Simulation summary

[PBE+D3(BJ)] CsCl-type CsBr (Pm-3m): electron effective mass m* = 0.31 m0
[r2SCAN] CdCo2GeO5 (P4/nmm): total magnetic moment per atom = 0.0 μB per atom
[PBE] wurtzite GaAs, +3% biaxial strain in the (0001) plane: lowest optical phonon frequency at Γ (imaginary shown as negative) = 52.43 cm-1
[PBEsol] GeSiO4 (Cmmm), +1.2% uniaxial strain along [001]: lattice parameter along the a axis = 6.036 angstrom, lattice parameter b = 6.109 angstrom, lattice parameter c = 2.818 angstrom, density = 5.264 g/cm³, average nearest-neighbor distance = 1.811 angstrom, shortest center-to-vertex distance in the Ge coordination polyhedron = 1.869 angstrom
[PET-OMAD-S (machine-learned potential)] Sc3In2GaN6 (R3): V/N = 14 Å^3/atom
[PET-OMAD-S (machine-learned potential)] B3PAsSb (P3m1): lowest optical phonon frequency at Γ (imaginary shown as negative) = 94.50 cm-1
[GFN1-xTB (tight binding)] MoSi3C4 (P3m1), +4.5% shear strain between [11-20] and [1-100]: electronic density of states near the Fermi level (within about 0.2 eV) = 0.401 states/eV per atom, strain-induced change in total energy = 6.430 meV/atom, shearing stress = 4.038 GPa
[LDA] B2 AlRu (Pm-3m), -3% uniaxial strain along [111], other dimensions held: lowest optical phonon frequency at Γ (imaginary shown as negative) = 325.1 cm-1
[r2SCAN] Ti (Im-3m): electronic density of states near the Fermi level (within about 0.2 eV) = 1.951 states/eV per atom, average v_F = 3.315 10⁵ m/s
[PBE] Pt5ZnAs (P4/mmm): density = 16.46 g/cm³, average nearest-neighbor distance = 2.623 angstrom, lattice parameter along the a axis = 3.958 angstrom, lattice parameter c = 7.185 angstrom, mean Zn-site bond distance (CN = 12) = 2.799 angstrom
[GFN1-xTB (tight binding)] AlB7N8 (Cmm2), -1% uniaxial strain along [001] (remark: doubtful): hole eff. mass (directional harmonic avg.) = 0.994 m0
[GW (G0W0@PBE)] 1T-HfS2, -2% biaxial strain in the (0001) plane: theoretical VBM–CBM gap = 1.7 eV; vs experimental value: unstrained HfS2 (P-3m1): band gap = 1.96 eV